DFT-r2SCAN run on polar orthorhombic (Pca21) HfO2 with Ce on 12.5% of the cation sites, stress-free, one quasi-random Hf28Ce4O64 cell, uniform polarization reversal with the polar and spacer layers swapping roles (remark: not checked against measurements; another path to the same state is lower) finished: polarisation switching barrier = 55.3 meV per formula unit